We ran r2SCAN meta-GGA on neutral antisite Cr on the Ta sublattice (CrTa) in Pd9CrTa2 in P4/mmm (24-site supercell, all Δμ = 0 relative to the elemental phases) and found that its E_f is 0.85 eV. When a Cd dopant on an Au site (CdAu) (next to 4 Al, 1 Au and 5 Mn) in AlAu3Mn2 in P4mm (sublattice concentration 1/12) is calculated with r2SCAN+rVV10, the density of states within about 0.4 eV of the Fermi energy is 0.330 states/eV per atom, the spin polarisation in the vicinity of the Fermi level is -13.92 %, the total magnetic moment per cell is 34.67 Bohr magnetons and the highest spin magnetic moment among all atomic sites is 4.287 Bohr magnetons.